Calculated properties

Compound, Theory, "d(ad–Pt), shortest, most stable site [Å]", "Perpendicular height over the clean surface's highest atom, in the most favorable site [Å]", QTAIM (Bader) charge at the minimum-energy site [e], Absolute Hirshfeld spin moment of the adatom at its most stable site [μ_B]
Cu_1 on Pt(100), r2SCAN+rVV10, 2.50, 1.49, 0.36, 0.00